Crystal & Symmetry & Theory & Mixing energy relative to CrSe2 and CrTe2 in the Pa-3 structure [meV atom⁻¹] & Polycrystalline Poisson's ratio ν (Hill average) & Polycrystalline longitudinal sound velocity [km/s] & Polycrystalline shear wave velocity [km/s] & Elastic Debye temperature θD [K] \\
\hline
ordered CrTe1.25Se0.75 & R3 & GGA-PBEsol & 20.08 & 0.233 & 4.385 & 2.586 & 309.7 \\